At the r²SCAN molecular dynamics level, the recoil ejection of H2O from the surface of GaN(0001), with OH on three in four of the top Ga atoms and H2O on the rest (kick along the outward normal to the group H2O as a whole, which has 1 O-Ga bond to the surface and whose O lies 0.52 Å below the highest atom, 1.05 nm² cell at 0 K) (remark: not checked against measurements; may be off, as the trajectory didn't conserve energy well) shows an estimated residual outward kinetic energy of H2O after escape, for a recoil energy of 2.574 eV of 0.07 eV. According to PBEsol on r²SCAN geometries, Re diffusing by the vacancy mechanism in orthorhombic zirconium disilicide (Cmcm) (replacing Zr, paired with a vacancy on the Zr sublattice, axis lengths c < a < b) (remark: the same calculation in r2SCAN missed its lab check; an upper bound) has an activation energy of diffusion at a fixed vacancy concentration of 3.86 eV. According to transition-state theory with Eckart tunneling on ωB97M-V//ωB97X-D3(BJ), the gas-phase protolysis Ta(CH3O)Br4 + CH3OH → Ta(CH3O)2Br3 + HBr (remark: this method missed its lab check on rates; overstated, as the saddle lies below the reactants) has a log₁₀ of the second-order rate constant (cm³ molecule⁻¹ s⁻¹) in the infinite-pressure limit at 100 °C of -13.5, a log₁₀ of the second-order rate constant (cm³ molecule⁻¹ s⁻¹) in the infinite-pressure limit at 200 °C of -13.8, a log₁₀ of the second-order rate constant (cm³ molecule⁻¹ s⁻¹) in the infinite-pressure limit at 300 °C of -14.0 and a log₁₀ of the second-order rate constant (cm³ molecule⁻¹ s⁻¹) in the infinite-pressure limit at 400 °C of -14.1. At the PBEsol level, the band of the O-H stretch of weakly hydrogen-bonded OH bonded to Si (the lower in wavenumber of 2 such; one mode per cell) at the reacting site after the step O-SiMe3* + AlMe3 → O-AlMe2* + SiMe4 (earlier: SiMe3(NMe2) binds at O-H and loses NMe2 as HNMe2) on α-cristobalite SiO2(101) slab bearing 4.9 single silanols (≡Si-OH) per square nanometer of surface (lateral cell size 1.6 nm²) (remark: not checked against measurements; the product may have lower forms) shows an infrared intensity I_⊥ (per cell, field perpendicular to the surface plane) of 110 km/mol. At the HISS level, the Bi–P complex (Bi_Ge–P_Ge) in germanium (M_tot = 0 μ_B at q = +2, M_tot = 1 μ_B at q = +1) (remark: one charge is never the lowest (negative U); the pair isn't bound at some charges; from an extrapolated curve; such barriers missed their lab check, and real ones can be far lower) shows a classical electron capture barrier at charge +2 from the configuration coordinate diagram of 0.31 eV, a Marcus activation energy for electron capture by the defect in charge state +2 of 0.13 eV and a Marcus barrier for hole capture in charge state +1 of 0.08 eV. According to LDA, wurtzite-structure GaN with 33.3% of its cation sites occupied by Gd (film orientation (0001), +2% biaxial strain, single quasi-random Ga32Gd16N48 supercell, lowest unconstrained path located for switching 48 formula units) (remark: not checked against measurements) has a switching barrier E_b of 51.0 meV per formula unit. At the PBEsol on HSE06 geometries level, the Nb–N complex (Nb_Hf–N_i) in m-hafnia (charge +1, spin 1/2, about C1 symmetry, nucleus: O with 3 Hf at 2.05 to 2.08 Å and 1 O at 2.36 Å, 3.17 Å from the atom with the most spin) (remark: this charge is never the stable one) shows an a_iso(¹⁷O) of -9.53 MHz, an anisotropic ¹⁷O hyperfine coupling constant b (A∥ = a + 2b) of -8.05 MHz, a ¹⁷O quadrupolar coupling constant C_Q of -0.91 MHz and a spin-up minus spin-down electron count in the atom's Voronoi cell of 0.048 electrons. According to RPBE ΔSCF on r²SCAN+rVV10 geometries, a Si atom (bonded to O and 3 C) of intact adsorbed SiMe3(OH) on bare Ir(111) (coverage 0.98 per nm²) (remark: not checked against measurements) has a core-level Si 2p3/2 binding-energy shift (relative to Si bonded to O and 3 C in gaseous SiMe3(OH), after adding the adsorbate-free surface's work function) of -0.11 eV. According to harmonic transition-state theory on rev-vdW-DF2, the reaction Ru(PhEt)(chd)* → Ru(cyclo[CH2CHCHCHCHCH])(PhEt)* + H* on Ru(10-15) precovered with 5.9 NH per nm² (1.69 nm² cell, PhEt: ethylbenzene, chd: 1,3-cyclohexadiene) (remark: this method missed its lab check on clean surfaces' barriers; the barrier may be far too high, as the path may not begin at the reactant's lowest pose; the layer rearranges into a higher form than its reference, and a lower one may exist; the search may have missed a lower arrangement of the layer; the barrier may be too low, as DFT didn't follow the whole path; may be too fast, as any rise to the separated fragments isn't counted) has a log10 of the reactive uptake coefficient at 300 °C, excluding site blocking by the layer of 0.0. At the r²SCAN ΔSCF on r²SCAN+rVV10 geometries level, a Cl atom (bonded to 2 Zn of the surface) of reacted TaCl5 (split into Cl4Ta (on F, O and Zn) and Cl (on Zn)) on wurtzite ZnO(10-10) face after fluorination to 11.9 F atoms per nm² (at a coverage of 0.75/nm²) (remark: its lab check passed, but had no case like this; the surface is metastable, as it has a lower form; other products may be lower) shows a BE(Cl 2p3/2) relative to E_vac of the surface prior to adsorption (single-line experimental calibration) of 205.48 eV. At the LAK on r²SCAN geometries level, an O atom (bonded to 3 In; 2.86 Å from the defect) at interstitial H (charge -1; as a hydroxyl; nearest metals In at 2.6 Å, In at 2.6 Å, In at 2.7 Å, Zn at 2.9 Å and In at 2.9 Å) in amorphous In-Zn-O with In:Zn = 5:1 (remark: such values missed their lab check; a learned potential made the glass; it may ionize in a larger cell; metals trap two of the electrons, and in HSE06 such forms are almost never as stable as charge +1; includes a lasting rearrangement of the glass) shows an oxygen-17 quadrupolar coupling C_Q of 3.97 MHz. At the r²SCAN+rVV10 level, BF3 adsorbed on the clean GaAs(110) surface (0.74 intact molecules per nm²) shows a q_ads (Bader, net) of -0.33 e and a shift in the local vacuum level above the surface upon adsorption of 0.37 eV. At the r²SCAN+rVV10 level, the polar Pca2₁ phase of Hf0.5Zr0.5O2 with 3.12 cat.% Sr and compensating vacancies on 1.56% of O sites (film orientation (111), biaxial strain +1%, one Zr16Hf15SrO63 SQS, switching path: uniform, polar ↔ spacer layer swap) shows an average displacement of the anions with respect to the cations of 0.523 angstrom and a path-averaged effective charge of an anion of -1.96 e. At the r²SCAN level, an O atom (bonded to 1 In and 3 Zn; 3.66 Å from the defect) at interstitial H (charge -1; as H on metal; nearest metals Zn at 1.6 Å, In at 2.2 Å, Zn at 2.4 Å, Zn at 3.1 Å and In at 3.3 Å) in amorphous In-Zn-O with In:Zn = 1:2 (remark: such values missed their lab check; a learned potential made the glass; usually not the lowest form at this charge) shows an oxygen-17 quadrupolar coupling C_Q of 3.74 MHz and a quadrupolar asymmetry parameter η_Q of 0.72. At the HSE06 at r²SCAN's lattice level, the N–P complex (N_O–P_Si) in zircon-type hafnium orthosilicate (defect charge +1, Cs point symmetry) shows a mean separation of the defect's phosphorus atom from 3 neighbouring oxygen atoms of 1.535 angstrom and a N-P bond distance at the defect site of 1.633 angstrom. At the r²SCAN on HSE06 geometries level, the Hf–vacancy complex (Hf_Y–Va_O) in bixbyite yttria (charge 0, spin 1/2, on the Y site with 6 O at a mean 2.28 Å, about C1 symmetry, nucleus: Y with 5 O at 2.27 to 2.34 Å, 3.92 Å from the atom with the most spin) shows a spin-up minus spin-down electron count in the atom's Voronoi cell of 0.204 electrons. At the r²SCAN+rVV10 level, isolated Pb_ad on Cl:Si(100)-(2×1) (one Si–Cl bond per dimer atom) (remark: may depend on the cell and k-mesh) shows a closest Cl separation at the diffusion saddle point (lowest-barrier hop) of 2.76 angstrom, a Δz from the clean surface's topmost atom, at the saddle point of the hop with the lowest activation energy of 1.55 angstrom, a net Bader charge at the saddle point of the lowest-energy hopping path of 0.70 e and a magnitude of the adatom's Hirshfeld spin moment at the transition state of the lowest-barrier hop of 0.88 Bohr magnetons. At the r²SCAN+rVV10//rev-vdW-DF2 level, the reaction SiBr2CH3* → CH3* + SiBr2* on Si-terminated Mo5Si3(110) (remark: the same calculation in rev-vdW-DF2 missed its lab check) shows a reaction barrier measured from the adsorbed reactant of 1.19 eV. At the r²SCAN level, the Ti_Mo-B_i pair in cubic molybdenum (Im-3m) (periodic simulation cell of 108 sites) (remark: not checked against measurements; the interaction reaches far, so further shells and periodic images may matter; only an order of magnitude, with no vibrational entropy) shows a base-10 logarithm of the mass-action constant for pair formation at 100 °C (dilute solution, concentrations per host atom) of 2.2 and a base-10 logarithm of the mass-action constant for pair formation at 400 °C (dilute solution, concentrations per host atom) of 1.7. According to B3LYP-D4/C-PCM, the first intermediate in the aqueous cleavage of the Si-O bond of Si(OSi(OH)3)F2-OSi(OH)3 (a cluster model of SiO2) by acid hydrolysis with H3O⁺ (3 further explicit waters, etchant at 1 mol/L, associative path; at this point: adduct) has a Si–O distance to the leaving group of 1.635 angstrom. At the r²SCAN+rVV10 on rescaled r²SCAN geometries level, the bound I–vacancy pair, with the vacancy on the Al site, in cubic intermetallic IrAl (Pm-3m) (remark: not checked against measurements; the real crystal is probably full of vacancies, unlike this ideal one; the small cell strains the interstitial, raising its energy) shows a log₁₀(N_vac/N_host) for a trapped I fraction of 0.5 at T = 100 °C of -98.1, a log₁₀(N_vac/N_host) for a trapped I fraction of 0.5 at T = 400 °C of -54.3 and a log₁₀(N_vac/N_host) for a trapped I fraction of 0.5 at T = 800 °C of -34.0. At the RPBE//rev-vdW-DF2 level, H2* dissociation to 2 H* on Mo3Si(110) (Si-terminated, 8.9 Cl/nm² precoverage) (simulation cell of 1.35 nm² in the surface plane) (remark: the saddle has no imaginary mode on a rigid slab; the saddle is mainly another motion than the bond's breaking) shows a reaction barrier measured from the adsorbed reactant of 0.74 eV, a reverse reaction barrier with respect to separately adsorbed products of 0.97 eV and an E_a,app (from the gas-phase reactant) of 0.75 eV. At the HSE06 on r²SCAN+rVV10 geometries level, non-polar orthorhombic (Pbcn) HfO2 with Se on 3.12% of the anion sites (Hf32O62Se2 cell at its equilibrium lattice parameters) (remark: not checked against measurements) shows a highest occupied energy level vs. that of the polar Pca2_1 polymorph, aligned on the anions of -0.24 eV and a conduction band edge relative to that of the polar Pca21 phase, with levels aligned at the anions of 0.19 eV. According to PBEsol + non-self-consistent spin-orbit coupling on rescaled r²SCAN geometries, a free-standing 0.63 nm diameter [001] nanowire of Pt2Si (I4/mmm) (12 atoms per repeat, as Pt8Si4, 300 K, current along the wire) (remark: not checked against measurements) has a Sharvin conductance at a Fermi-level offset of -0.2 eV of 1.63 G₀, a Sharvin conductance at a Fermi-level offset of -0.1 eV of 2.18 G₀, a Sharvin conductance at a Fermi-level offset of +0.1 eV of 2.38 G₀ and a Sharvin conductance at a Fermi-level offset of +0.2 eV of 2.73 G₀. According to LAK on r²SCAN geometries, an O atom (bonded to 1 In and 2 Zn; to 2 In and 2 Zn without the defect; 1.58 Å from the defect) at interstitial H (charge +1; as a hydroxyl; nearest metals Zn at 2.3 Å, Zn at 2.4 Å, In at 2.5 Å, In at 2.7 Å and Zn at 2.9 Å) in amorphous In-Zn-O with In:Zn = 1:5 (remark: such values missed their lab check; a learned potential made the glass) has an oxygen-17 quadrupolar coupling C_Q of -2.99 MHz. According to r²SCAN + dilute-defect thermodynamics with r²SCAN vibrations, a Ti self-interstitial (Ti_i) in tetragonal titanium trialuminide (I4/mmm) (near-⟨001⟩ Ti-Al split interstitial on the Al site, D0_22 phase) (remark: not checked against measurements; uses lower magnetic states in which it wasn't relaxed) has a log10 of the equilibrium defect site fraction (per lattice site) at 400 °C, on-stoichiometry of -34.2, a log10 c_eq (per lattice site) at 400 °C, Al-rich by 0.2 at.% of -39.6 and a log10 c_eq (per lattice site) at 400 °C, Ti-rich by 0.2 at.% of -28.9. According to PBE0-D3(BJ), the gas-phase reaction Y(NMe2)3 + NH3 → Y(NH2)(NMe2)2 + HNMe2 (remark: not checked against measurements) has an entropy of reaction at 298 K and 1 bar of 29 J/(mol K). According to optB86b-vdW, 4-layer GaS in the AbbA-BccB-AbbA-BaaB stacking order (stacking written from the bottom layer up, anion sites capitalized) (remark: not checked against measurements) has a van der Waals gap between the facing atomic planes of layers 1 and 2 from the bottom of 3.128 angstrom, a van der Waals gap between the facing atomic planes of layers 2 and 3 from the bottom of 3.121 angstrom and a van der Waals gap between the facing atomic planes of layers 3 and 4 from the bottom of 3.158 angstrom. At the HISS level, a dangling bond on a Ga atom back-bonded to two As and one O, near the interface between Al2O3 and GaAs(001) terminated by Ga (0.8 Å into the GaAs from interface 1, the upper cation-terminated (001) face of GaAs against Al2O3, total charge 0, reaction: Ga• + H2 → Ga-H + H) (remark: one path at one site in one model; not checked against measurements) shows a ΔE(∞), reactants and products each at infinite separation of 1.29 eV. According to HSE06, O on N's site next to Zr on Al's site in wurtzite AlN (P63mc) (charge 0, spin 1, about Cs symmetry, nucleus: Al with 4 N at 1.87 to 1.91 Å, 2.9 Å from the atom with the most spin, mean of 2 alike) (remark: the ground state is unsure; the isotropic part lacks core polarization) has a ²⁷Al Fermi contact coupling A_iso of 6.31 MHz and a ²⁷Al dipolar hyperfine coupling b (A_∥ = a_iso + 2b) of 0.68 MHz. At the harmonic transition-state theory on RPBE//rev-vdW-DF2 level, the reaction Al(CH3CH(CH2)CH3)(Me-amd)* → Al(CH3CH(CH2)CH3)* + Me-amd* on Al-terminated NiAl(100) (Me-amd: N,N'-dimethylacetamidinate) (remark: DFT didn't follow the whole path) shows a log10(k_f/s⁻¹) at 200 °C of 5.5, a log10(k_f/s⁻¹) at 300 °C of 6.9, a log10(k_f/s⁻¹) at 400 °C of 7.8 and a log10 of the reverse reaction rate per site in s⁻¹ at unit coverages and 300 °C of 1.6. At the binary-encounter-Bethe (BEB) theory on Hartree-Fock orbitals with an ωB97M-V threshold level, gaseous RhCl(CO)3 (name: tricarbonylchlororhodium) (remark: not checked against measurements) shows a total electron-impact ionization cross section at 10 eV of 0.0803 Å².